PbGe3STe3 (space group Pm, #6)
functional: rev-vdW-DF2
atomic volume: 27.7 Å³ per atom